DFT results

| Formula | Space group | System | Theory | Density of states within about 0.4 eV of the Fermi level [states/eV per atom] |
|---|---|---|---|---|
| Li1 Mg1 | R-3m | - | r²SCAN | 0.388 |
| Hf1 N3 Ti1 Zr1 | P3m1 | neutral Zr vacancy defect (VZr), 24-atom cell | r²SCAN | 0.306 |
| P1 W1 | I41md | neutral W vacancy defect (VW), 36-atom cell | optB88-vdW | 0.431 |
| Al4 Cu1 Pt1 | I422 | Ga at the Al position (GaAl), 1 in 16 | GGA-PBE | 0.372 |